{"compound": "WSi₂", "system": "(001) thin film, thickness t ≈ 8 Å", "method": "GGA-PBEsol", "workfunction [eV]": 4.53}
{"compound": "PtNiS2", "space_group": "R3m", "system": "sheet, 1 layer", "method": "DFT-LDA", "remark": "doubtful", "workfunction [eV]": 5.42}
{"compound": "ReMoS₂Se₂", "space_group": "Cm", "system": "two-dimensional structure, 2L", "method": "GGA-PBEsol", "remark": "doubtful", "workfunction [eV]": 4.23}
{"compound": "Pd₄Se (0 0 1) surface", "space_group": "P4̄2₁c", "system": "slab thickness = 5.6 Å", "method": "r²SCAN", "workfunction [eV]": 4.99}
{"compound": "AlB2-type ZrB₂ (112̄0) surface", "space_group": "P6/mmm", "system": "slab thickness = 9.4 Å", "method": "RPBE", "workfunction [eV]": 3.57, "observed": "ZrB2 (P6/mmm): work function = 3.67 eV (extrapolated to 0 K; increases linearly with temperature, thermionic emission)"}
{"compound": "AuPt (112̄0) surface", "space_group": "P6̄m2", "system": "slab thickness = 12.5 Å", "method": "DFT-LDA", "workfunction [eV]": 5.30}
{"compound": "MnS₂ (0 0 1) surface", "space_group": "Pa3̄", "system": "slab thickness = 10.9 Å", "method": "GGA-PBEsol", "workfunction [eV]": 4.98}
{"compound": "Ta2CS", "space_group": "R-3m", "system": "(11-20) surface, 14.6 Å film", "method": "GGA-PBE", "workfunction [eV]": 4.04}
{"compound": "ZnCuSe₂ (112̄0) surface", "space_group": "R3m", "system": "slab thickness = 4.0 Å", "method": "GGA-PBE", "workfunction [eV]": 5.73}
{"compound": "WTe₂", "system": "W_{Te}⁰ defect in a sheet, simulation box of 36 atoms", "method": "DFT-LDA", "remark": "doubtful", "workfunction [eV]": 4.15}
{"compound": "ZnNaSb", "system": "(100) thin film, thickness ≈ 11 Å, In substituted for the outermost Na", "method": "HSE", "remark": "doubtful: this k-mesh is coarse for a metal", "workfunction [eV]": 4.43}
{"compound": "RhLi₄H₄ (0 0 1) surface", "space_group": "I4/m", "system": "slab thickness = 4.1 Å", "method": "DFT-LDA", "workfunction [eV]": 2.87}
{"compound": "Sn₂AuPd (101̄0) surface", "space_group": "P3̄m1", "system": "slab thickness = 14.6 Å", "method": "r²SCAN", "workfunction [eV]": 4.38}
{"compound": "WC-type NbN (112̄0) surface", "space_group": "P6̄m2", "system": "slab thickness = 8.8 Å", "method": "GGA-PBEsol", "workfunction [eV]": 4.16, "observed": "NbN (phase not stated): work function = 3.92 eV"}
{"compound": "InN", "system": "(110) thin film, thickness ≈ 8 Å, Ga substituted for the outermost In", "method": "GGA-PBE", "workfunction [eV]": 5.24}
{"compound": "MoGeSi (0 1 0) surface", "space_group": "Fdd2", "system": "slab thickness = 4.4 Å", "method": "DFT-LDA", "workfunction [eV]": 4.59}